Simulation summary

Compound; Symmetry; Functional; Result
Sr2ZnBiSb; P21/m; r²SCAN+rVV10; calculated band gap with spin-orbit coupling 0.00 eV
Bi2NiCoO6; P21/c; r²SCAN+U; density 9.30 g/cm³
NbVO4; P21/c; r²SCAN+U; "elastic constant (C11) 371 GPa; elastic constant (C12) 137 GPa; elastic constant (C13) 111 GPa; elastic constant (C22) 317 GPa; elastic constant (C23) 145 GPa; elastic constant (C33) 282 GPa"
AuCuTi4; P4/mmm, tetragonal; r2SCAN; "unscreened plasma energy of free electrons 3.10 eV; least unscreened plasma energy over polarisations 2.34 eV; lowest plasmon 13.92 eV; plasmonic quality −ε1/ε2 at 633 nm 0.05; sunlight absorbed by an opaque piece 40 %; daylight through a 10 nm film 16 %"
CrGa2InS6; C2/c, monoclinic; r2SCAN; "elastic constant (C11) 119 GPa; elastic constant (C12) 50.8 GPa; elastic constant (C13) 50.2 GPa; elastic constant (C22) 129 GPa; elastic constant (C23) 55.5 GPa; elastic constant (C33) 134 GPa"
PdBaF4; Fddd, orthorhombic; r2SCAN; "electrons per atom (filled shells, Ba 5p) 5.9; band centre from the valence band top (filled shells, Ba 5p) -11.25 eV; electrons per atom (filled shells, Pd 4d) 8.4; band centre from the valence band top (filled shells, Pd 4d) -1.26 eV; electrons per atom (filled shells, F 2p) 5.7; band centre from the valence band top (filled shells, F 2p) -4.24 eV"
ZnIr2Y3; P4/mmm, tetragonal; r2SCAN; "mean Bader basin volume (Y) 14.8 Å³; mean Bader basin volume (Ir) 27.7 Å³; mean Bader basin volume (Zn) 25.0 Å³"
RbAuTe; P63/mmc; r²SCAN+rVV10; "shear modulus 17.7 GPa; Young's modulus 45.2 GPa; Poisson ratio 0.28; density 6.92 g/cm³; hydrostatic bulk modulus 27.9 GPa; universal anisotropy index 0.95"